First-principles data

formula & space group & system & method & remark & surface energy [J/m2] \\
\hline
Sc$_2$SiSe(11$\bar{2}$0) & R$\bar{3}$m & 11.3 Å thick & MS-B86bl & doubtful: it includes the strain energy of another functional's geometry & 1.2 \\